Formula; Space group; Theory; Plasma energy [eV]; r.m.s. Fermi speed [×10⁵ m/s]; Resistivity–mean free path product (ρλ) [×10⁻¹⁶ Ω m²]; Lowest free-carrier plasma energy [eV]; ħω_p (max) [eV]; ρλ product along the best axis [×10⁻¹⁶ Ω m²]
orthorhombic La2 Mg1 Sr1; Immm; r2SCAN meta-GGA; 2.78; 3.30; 22.9; 2.36; 3.35; 17.2
hexagonal Ag3 Sc5; P6₃/mcm; r2SCAN meta-GGA; 2.01; 1.56; 20.7; 1.91; 2.19; 17.0